DFT results

C6H18Cl2CoN18O4 in P1, #1 by r2SCAN+rVV10 → theoretical band gap 1.46 eV
Zr2Au3Al5 in Cmc21 by DFT (r2SCAN) → states at the Fermi level per eV per atom of its element (Zr 4d) 0.84, states at the Fermi level per eV per atom of its element (Au 5d) 0.066, states at the Fermi level per eV per atom of its element (Al 3p) 0.095
C4H12N2O8SeU in C2/m, #12 by r2SCAN shifted to the HSE06 gap + SOC → refractive index at 589 nm (at 28° from c) 1.63, refractive index at 589 nm (along b) 1.70, refractive index at 589 nm (at 34° from a) 1.70
ScNi2Pt in P4/mmm, #123 by DFT (r2SCAN) → energy of formation -0.68 eV per atom